Compound; Space group; System; Method; Remark; Result
Ti2VSi6; C222; -; PET-OMat-S (machine-learned potential); -; ΔEf -0.5 eV/atom
GaAl5Sb3As3; P3m1; -; LDA; -; calculated energy band gap 0.0 eV
K2PdS3; C2/m; -; optPBE-vdW; -; ΔEf -0.8 eV/atom
4H-SiC; P63mc; +1.5% shear strain between [0001] and [1-100]; PET-OMat-S (machine-learned potential); -; lowest q = 0 optical phonon frequency ν_opt (minus sign if imaginary) 191.2 cm⁻¹
BaCuSn; P-6m2; in the unit cell of BaAuSn; HSE06; without LO-TO splitting; highest-frequency Γ mode without LO–TO splitting 115 cm⁻¹
CsRbS; F-43m; -; RS-DDH; -; calculated energy band gap 3.8 eV
W3CrSi2C6; P3m1; -; PBEsol+DMFT; -; "maximum dynamically screened moment of a d shell in the paramagnetic state 1.497 Bohr magnetons; largest instantaneous d-electron local moment 2.350 Bohr magnetons"
Ba2ZnH6; P-3m1; under biaxial strain of +2.4% in the (0001) plane; r2SCAN; -; "elastic strain energy 5.232 meV atom⁻¹; mean in-plane normal stress in the tension-positive convention 2.516 GPa"
TiS2; Pbca; -; r2SCAN; without LO-TO splitting; highest-frequency Γ mode without LO–TO splitting 417 cm⁻¹
CdBeSSe; P3m1; -; PBEsol; -; lowest q = 0 optical phonon frequency ν_opt (minus sign if imaginary) 21.54 cm⁻¹
AgCu2PS4; I-42m; -; HISS; -; calculated energy band gap 3.1 eV
PbGe4C; P3m1; -; HSE06; without LO-TO splitting; highest-frequency Γ mode without LO–TO splitting 668 cm⁻¹